First-principles data

[hybrid DFT (HSE06)] Ni-Pt compound NiPt (No. 166): computed energy gap = 0.00 eV [experiment: Pt0.5Ni0.5 (alloy, disordered fcc, Fm-3m): band gap = 0 eV (a metal, no gap)]
[hybrid DFT (HSE06)] mercury beryllium sulfide (HgBeS2) (No. 31): computed energy gap = 1.98 eV
[hybrid DFT (HSE06)] C5H7Cl3O (No. 14): computed energy gap = 5.27 eV
[hybrid DFT (HSE06)] FeIn2TeSe3 (No. 1): computed energy gap = 1.99 eV
[hybrid DFT (HSE06)] potassium praseodymium samarium selenide (K3Pr2SmSe6) (No. 12) (remark: 4f levels left out): computed energy gap = 2.63 eV
[DFT (r2SCAN)] Sc-Au-Al compound Sc5Au6Al (No. 71): computed energy gap = 0.00 eV
[hybrid DFT (HSE06)] tantalum molybdenum sulfide (Ta4MoS8) (No. 194): computed energy gap = 0.00 eV
[GW (G0W0 from r2SCAN)] tantalum oxide (Ta2O5) (No. 8): computed energy gap = 4.94 eV [experiment: Ta2O5 (phase not stated): band gap = 3.9 eV]
[hybrid DFT (HSE06)] Ag2CoI4 (I-42m): computed energy gap = 2.89 eV
[DFT (r2SCAN)] La-Pd-Sn compound LaPd6Sn4 (No. 187): computed energy gap = 0.00 eV
[hybrid DFT (HSE06)] Rb5PTe (No. 123): computed energy gap = 0.71 eV
[r2SCAN+U] CsFePO4·6H2O (No. 1): computed energy gap = 3.25 eV
[hybrid DFT (HSE06)] cesium mercury zinc fluoride (CsHgZnF6) (No. 74): computed energy gap = 0.00 eV
[r2SCAN+U] lithium iron chromium oxide (Li3Fe3CrO8) (No. 12): computed energy gap = 0.72 eV
[hybrid DFT (HSE06)] Sn(AsO4)(OH) (P-1): computed energy gap = 4.52 eV
[hybrid DFT (HSE06)] Mn(SeO3)2 (No. 14): computed energy gap = 3.03 eV
[DFT (r2SCAN)] Sc-Hf-Fe compound ScHfFe2 (No. 225): computed energy gap = 0.00 eV
[hybrid DFT (HSE06)] Ni-Au-In compound Ni2AuIn (No. 123): computed energy gap = 0.00 eV
[r2SCAN+rVV10] Tl(HF)2(AsF6)F2 (No. 14): computed energy gap = 2.80 eV
[hybrid DFT (HSE06)] Al2Si2O7 (C2/m): computed energy gap = 7.30 eV
[r2SCAN+rVV10] Tl2Tb2HfSe6 (C2/m) (remark: 4f levels left out): computed energy gap = 1.34 eV
[GW (G0W0 from r2SCAN)] HfTiO4 (P2/c): computed energy gap = 5.11 eV [experiment: HfTiO4 (orthorhombic, Pbcn): optical gap = 3.42 eV (film, annealed, indirect allowed transition, XPS Hf:Ti 0.38:0.62, optical absorption)]
[hybrid DFT (HSE06)] barium chromium sulfide (BaCr6S8) (No. 148): computed energy gap = 0.71 eV
[DFT (r2SCAN)] BaPd5Ga3 (Cmcm): computed energy gap = 0.00 eV
[hybrid DFT (HSE06)] barium nickel rhenium oxide (Ba2NiReO6) (No. 225): computed energy gap = 1.32 eV
[hybrid DFT (HSE06)] Mn2RhI6 (C2/m): computed energy gap = 1.08 eV
[hybrid DFT (HSE06)] Sr5Ge2Te2 (No. 64): computed energy gap = 1.35 eV
[DFT (r2SCAN)] Mg-Au-Al compound MgAu4Al2 (No. 194): computed energy gap = 0.00 eV
[hybrid DFT (HSE06)] CrCmO3 (No. 62): computed energy gap = 4.32 eV
[hybrid DFT (HSE06)] Ti-Fe-Cu-Al compound TiFeCuAl (No. 216): computed energy gap = 0.00 eV
[hybrid DFT (HSE06)] lead zinc neptunium oxide (Pb2ZnNpO8) (No. 65): computed energy gap = 2.70 eV
[hybrid DFT (HSE06)] actinium copper manganese oxide (Ac2CuMnO6) (No. 12): computed energy gap = 1.12 eV